Computed values

[HSE06 hybrid DFT] InBiSbO6 (P4_2nm): calculated energy band gap = 0.00 eV
[r2SCAN meta-GGA] Y3Si2 (P4/mbm): formation enthalpy = -0.78 eV atom⁻¹
[r2SCAN meta-GGA] B2 PuAs: magnetization M = 0.00 Bohr magnetons per atom [experiment: PuAs (NaCl type, Fm-3m): saturation moment per atom 0.175 μB (extrapolated to 0 K)]
[r2SCAN meta-GGA] In4RuSc5 (P4/mmm): site-resolved magnetic moment (Ru) = -0.07 μB
[r2SCAN meta-GGA] Ir12MnCr3 (P4/mmm): magnetization M = 0.40 Bohr magnetons per atom
[r2SCAN meta-GGA] MgPt4Ge2 (P42/mnm): volume = 16.8 Å3/atom
[r²SCAN+U] CrFeAg2O4 (P-3m1): hole effective mass in the ab plane = 3.1 m_e, c-axis hole effective mass = 2.0 m_e
[r²SCAN+rVV10] WTa3SeS7 (R3m) (remark: metallic, and in good metals electrons carry most of the heat): Pugh's ductility index (B/G) = 1.61, speed of sound (longitudinal) = 3.72 km/s, transverse sound velocity = 2.17 km/s, mean sound speed = 2.41 km/s, Debye temperature = 266 K, κph,min = 0.62 W/m-K
[r2SCAN meta-GGA] Li3Mg2NpS6 (C2/m): maximum spin moment within an atomic sphere = 2.35 μB
[r²SCAN+rVV10] Sc2CeK2Se6 (C2/m): mean Bader effective charge QB of K = 0.81 e, mean Bader effective charge QB of Ce = 1.85 e, mean Bader effective charge QB of Sc = 1.81 e, mean Bader effective charge QB of Se = -1.18 e
[r²SCAN+U shifted to the HSE06 gap] Fe2CeGeO6 (C2/m): refractive index at 589 nm in a direction 47° from the a axis = 2.34, b-axis refractive index at 589 nm = 2.36, refractive index at 14° from [001] at a wavelength of 589 nm = 2.37
[r2SCAN meta-GGA] Rb2RhI6O18 (R-3): O 2p orbital occupancy per atom = 4.9, occupied O 2p band centre relative to the VBM = -2.78 eV
[HSE06 hybrid DFT] InO (I4/mmm): calculated minimum direct energy gap = 1.64 eV, calculated band gap including spin-orbit coupling = 1.65 eV
[r²SCAN+U] NpAgNaCl6 (P-31c): mean Bader effective charge QB of Na = 0.88 e, mean Bader effective charge QB of Ag = 0.69 e, mean Bader effective charge QB of Np = 2.35 e, mean Bader effective charge QB of Cl = -0.65 e
[r2SCAN meta-GGA] ScZr2AlN (P4/mmm) (remark: metallic, and in good metals electrons carry most of the heat): Pugh's ductility index (B/G) = 2.61, speed of sound (longitudinal) = 6.42 km/s, transverse sound velocity = 3.23 km/s, mean sound speed = 3.62 km/s, Debye temperature = 416 K, κph,min = 1.1 W/m-K
[r2SCAN meta-GGA] Al2K2Sb2O7 (P-3m1): Sb 5p orbital occupancy per atom = 1.7, occupied Sb 5p band centre relative to the VBM = -2.82 eV, O 2p orbital occupancy per atom = 5.2, occupied O 2p band centre relative to the VBM = -2.11 eV